First-principles data

At the r²SCAN level, Te solute atom at the [001] symmetric tilt Σ5 (210) grain boundary in face-centred cubic Ag (solute coverage of one atom per 0.75 nm²) (remark: only its sign was checked against measurements) shows a solute-induced change in the work of separation per solute atom in the Rice-Wang model, solute staying where cleavage leaves it (negative = embrittling) of -0.71 eV and a ΔW_sep (solute at its as-cleaved surface site) of -0.15 J/m^2.